Computed values

According to DFT-r2SCAN, CaLaTeSe [P4/mmm, No. 123] (superlattice, 3/3 stacking) has a volume of 31 Å³/atom.
At the mBJ level, K₂ScInO₄ [P-3m1, No. 164] (superlattice, 1/1 stacking) shows an optical absorption threshold at 10 per micron of 5.660 eV, an optical reflectance for 589 nm light of 7.999 %, an index of refraction n for 589 nm light of 1.789, an imaginary refractive index (589 nm) of 0.000, an index of refraction n for 193 nm light of 1.964 and an imaginary refractive index (193 nm) of 0.476.